Calculated properties

VCr4Te8 (P-3m1), Br on the Te site (4-fold site), 1 out of 16
functional: DFT-r2SCAN
density of states N(E) averaged over approximately EF ± 0.4 eV: 0.382 states/eV per atom
spin polarization P close to the Fermi level: 68.44 %
M_tot per cell: 27.48 μB
largest atomic spin magnetic moment: 3.387 μB